Computed values

1. CoSi₂(110) slab with one Zr atom substituted at the Co site 3.8 Å below its Co/Si-terminated surface, optimized geometry has Zr off its nominal site: rev-vdW-DF2 (remark: this method missed its lab check on pure metals) substitution energy (Zr taken from solid Zr, Co returned to ferromagnetic solid Co) 2.15 eV